Simulation summary

Calculations on the carbon–arsenic neutral-atom pair in isolation (lowest electronic state found, relative to the separate atoms) with scalar-relativistic MP2 (remark: not checked against measurements) yield a pair potential V(r) at r = 0.9 Å of 52.48 eV, a pair potential V(r) at r = 1 Å of 30.46 eV, a pair potential V(r) at r = 1.1 Å of 16.04 eV, a pair potential V(r) at r = 1.2 Å of 6.889 eV, a pair potential V(r) at r = 1.3 Å of 1.369 eV and a pair potential V(r) at r = 1.4 Å of -1.636 eV.
Calculations on the etch step (*Si)GeH(OH)2 → *Si(OH) + GeH(OH)(g) (GeH(OH) leaving) on slab of Si(111) whose top-layer atoms are each capped with one H (1.15 nm² cell) with HSE06-D3(BJ)//r2SCAN+rVV10 (remark: r2SCAN+rVV10 missed its lab check on desorption) yield a reaction energy ΔE with the products at infinite separation of 1.31 eV.